Rb2BaMo2O8 [R-3m], (0001) surface / r²SCAN+rVV10 (remark: the crystal distorts in a learned potential) / IE (semilocal DFT): 5.57 eV / depth of the conduction band minimum below the vacuum level in semilocal DFT: 0.65 eV
Mg3WO6 [R3], (11-20) surface, against: GaN / r2SCAN (remark: a learned potential puts a cut that couldn't be used 0.52 J/m² lower) / IE (semilocal DFT): 7.82 eV / depth of the conduction band minimum below the vacuum level in semilocal DFT: 3.98 eV
YSnF7 [P21], (001) surface, against: Si / r²SCAN+rVV10 / IE (semilocal DFT): 10.97 eV / depth of the conduction band minimum below the vacuum level in semilocal DFT: 4.96 eV
orthorhombic CuF2 [Cmc2_1, orthorhombic], (010) surface plane / r²SCAN+rVV10 / IE (semilocal DFT): 8.34 eV / depth of the conduction band minimum below the vacuum level in semilocal DFT: 6.69 eV
orthorhombic InO(OH) [Pmn2_1, orthorhombic], (100) surface plane / r²SCAN+rVV10 / IE (semilocal DFT): 6.60 eV / depth of the conduction band minimum below the vacuum level in semilocal DFT: 3.93 eV
hexagonal K3DySc2O6 [P6_3/mcm, hexagonal], (10-10) surface plane / r2SCAN (remark: 4f levels left out) / IE (semilocal DFT): 3.48 eV / depth of the conduction band minimum below the vacuum level in semilocal DFT: -0.89 eV
monoclinic LiPrO2 [P2_1/c, monoclinic], (11-1) surface plane, against: Si / r²SCAN+rVV10 (remark: about 0.4 eV more on a face of like energy; 4f levels left out) / IE (semilocal DFT): 4.28 eV / depth of the conduction band minimum below the vacuum level in semilocal DFT: 0.34 eV
triclinic Ga5Al3F22 [P1, triclinic], (001) surface plane / r²SCAN+rVV10 / IE (semilocal DFT): 9.45 eV / depth of the conduction band minimum below the vacuum level in semilocal DFT: 4.46 eV
trigonal Rb2Ba4Mn5TeO18 [P-3m1, trigonal], (10-10) surface plane / r²SCAN+U (remark: the crystal distorts in a learned potential) / IE (semilocal DFT): 4.76 eV / depth of the conduction band minimum below the vacuum level in semilocal DFT: 1.95 eV
rhombohedral Be7O6S [R3, rhombohedral], (41-50) surface plane / r²SCAN+rVV10 / IE (semilocal DFT): 7.01 eV / depth of the conduction band minimum below the vacuum level in semilocal DFT: 1.20 eV
rhombohedral Ca3WO6 [R3, rhombohedral], (11-20) surface plane, atoms: as cut, against: GaN / r2SCAN / IE (semilocal DFT): 8.45 eV / depth of the conduction band minimum below the vacuum level in semilocal DFT: 4.46 eV / ΔEc relative to GaN without a hybrid functional: -0.84 eV / Ev(GaN) − Ev at the semilocal DFT level: 2.48 eV / minimum band offset relative to GaN (semilocal DFT): -0.84 eV
monoclinic La2MgZrO6 [P2_1/c, monoclinic], (010) surface plane, against: GaAs / r2SCAN / IE (semilocal DFT): 6.29 eV / depth of the conduction band minimum below the vacuum level in semilocal DFT: 1.44 eV
hexagonal Rb3DySc2O6 [P6_3/mcm, hexagonal], (0001) surface plane / r2SCAN (remark: 4f levels left out) / IE (semilocal DFT): 1.20 eV / depth of the conduction band minimum below the vacuum level in semilocal DFT: -2.89 eV
W4Mo5Se20S10 [C2], (001) surface / r²SCAN+rVV10 / IE (semilocal DFT): 5.59 eV / depth of the conduction band minimum below the vacuum level in semilocal DFT: 4.15 eV
orthorhombic Ba3AlO3NH2 [Fmm2, orthorhombic], (110) surface plane / r²SCAN+rVV10 (remark: a learned potential puts a cut that couldn't be used 0.07 J/m² lower) / IE (semilocal DFT): 4.32 eV / depth of the conduction band minimum below the vacuum level in semilocal DFT: 0.69 eV
rhombohedral LiNbF6 [R-3, rhombohedral], (0001) surface plane, atoms: as cut / r²SCAN+rVV10 / IE (semilocal DFT): 10.94 eV / depth of the conduction band minimum below the vacuum level in semilocal DFT: 4.88 eV
KBiTiO4 [P21/c], (100) surface, against: CdTe / r²SCAN+rVV10 / IE (semilocal DFT): 3.87 eV / depth of the conduction band minimum below the vacuum level in semilocal DFT: 1.07 eV
orthorhombic RbTaNb2O8 [Cmcm, orthorhombic], (010) surface plane, atoms: as cut / r²SCAN+rVV10 / IE (semilocal DFT): 4.30 eV / depth of the conduction band minimum below the vacuum level in semilocal DFT: 1.13 eV
n = 2 Ruddlesden–Popper phase SrPr2Al2O7, (001) surface plane, against: Si / r²SCAN+rVV10 (remark: 4f levels left out) / IE (semilocal DFT): 4.43 eV / depth of the conduction band minimum below the vacuum level in semilocal DFT: 0.87 eV
triclinic Tl3In5(OH)16F8 [P-1, triclinic], (001) surface plane / r²SCAN+rVV10 (remark: from the mean of two faces 0.8 eV apart) / IE (semilocal DFT): 7.70 eV / depth of the conduction band minimum below the vacuum level in semilocal DFT: 5.48 eV
rhombohedral Rb3Na2CuSb2 [R-3m, rhombohedral], (10-11) surface plane / r²SCAN+rVV10 / IE (semilocal DFT): 1.77 eV / depth of the conduction band minimum below the vacuum level in semilocal DFT: 0.45 eV
TlIn2Ga2O6(AsO4) [R-3], (0001) surface / r²SCAN+rVV10 / IE (semilocal DFT): 10.44 eV / depth of the conduction band minimum below the vacuum level in semilocal DFT: 8.83 eV
orthorhombic Cs3KW2S8 [Pbcn, orthorhombic], (010) surface plane, against: water / r²SCAN+rVV10 / IE (semilocal DFT): 5.07 eV / depth of the conduction band minimum below the vacuum level in semilocal DFT: 2.75 eV
GeAs2O7 [P21/c], (100) surface / r²SCAN+rVV10 / IE (semilocal DFT): 8.71 eV / depth of the conduction band minimum below the vacuum level in semilocal DFT: 5.12 eV